Simulation summary

tetragonal Mg3PtZn2 (space group P4/mmm) (on the lattice of Mg3PtAu2) was studied in r2SCAN, where its mean distance to the nearest neighbour equals 2.777 Å and its mean distance from the Zn site to its 14 nearest neighbours equals 3.010 Å.

monoclinic P2Se (space group P21/m) (+1.5% biaxial strain in the (001) plane, other dimensions held) was studied in r²SCAN+D3(BJ), where its mean distance to the nearest neighbour equals 2.277 Å, its shortest distance from Se to its first shell of neighbours equals 2.325 Å and its longest distance from Se to its first shell of neighbours equals 2.325 Å.

orthorhombic ordered HgS0.6Te0.4 (space group Imm2) (on the lattice of Cd5S3Te2) was studied in r2SCAN, where its mean distance to the nearest neighbour equals 2.597 Å and its mean distance from the Hg site to its 4 nearest neighbours equals 2.668 Å.

Within r2SCAN, orthorhombic CrAu5 (space group Cmmm) (on the lattice of WAu5) is found to have a mean distance to the nearest neighbour of 2.794 Å and a mean distance from the Cr site to its 12 nearest neighbours of 2.888 Å.

Within r2SCAN, LiTiCu4 (space group F-43m) (on the lattice of LiZrCu4) is found to have a mean distance to the nearest neighbour of 2.582 Å and a mean distance from the Ti site to its 16 nearest neighbours of 2.899 Å.

cubic MoCu2 (space group Fd-3m) (on the lattice of MoNi2) was studied in r2SCAN, where its mean distance to the nearest neighbour equals 2.465 Å and its mean distance from the Cu site to its 6 nearest neighbours equals 2.331 Å.

hexagonal YCu2Al3 (space group P6/mmm) (+3% shear strain between [0001] and [11-20]) was studied in r2SCAN, where its mean distance to the nearest neighbour equals 2.601 Å, its shortest distance from Cu to its first shell of neighbours equals 2.502 Å and its longest distance from Cu to its first shell of neighbours equals 2.566 Å.

monoclinic Pb5SnS2Te4 (space group Pm) (-3.6% biaxial strain in the (100) plane, other dimensions held) was studied in r2SCAN, where its mean distance to the nearest neighbour equals 2.999 Å, its shortest distance from Pb to its first shell of neighbours equals 2.941 Å and its longest distance from Pb to its first shell of neighbours equals 3.319 Å.

Within HSE06, rhombohedral AuIrSe2 (space group R-3m) (on the lattice of AuIrS2) is found to have a mean distance to the nearest neighbour of 2.303 Å and a mean distance from the Se site to its 4 nearest neighbours of 2.354 Å.

MgSnPAs (space group R3m) (on the lattice of CdSnPAs) was studied in r2SCAN, where its mean distance to the nearest neighbour equals 2.532 Å and its mean distance from the Mg site to its 4 nearest neighbours equals 2.583 Å.

trigonal PbGe (space group P3m1) (on the lattice of SnGe) was studied in PBEsol, where its mean distance to the nearest neighbour equals 2.585 Å and its mean distance from the Pb site to its 4 nearest neighbours equals 2.678 Å.

CsNaMoCl6 (space group P312) (+2.4% biaxial strain in the (0001) plane, other dimensions held) was studied in r2SCAN, where its mean distance to the nearest neighbour equals 2.576 Å, its shortest distance from Na to its first shell of neighbours equals 2.847 Å and its longest distance from Na to its first shell of neighbours equals 2.847 Å.